Computed values

Within HSE06+D3(BJ), BiTl4Sb3 [I4/mmm] is found to have a lowest optical phonon at the zone centre (negative if imaginary) of -76.52 cm⁻¹.
TiMgTeO6 [P312] was studied in PBEsol, where its lowest optical phonon at the zone centre (negative if imaginary) equals 83.16 cm⁻¹, its mean electronic relative permittivity equals 4.633, its long-wavelength refractive index (mean over directions) equals 2.152 and its birefringence (extraordinary less ordinary index) equals -0.417.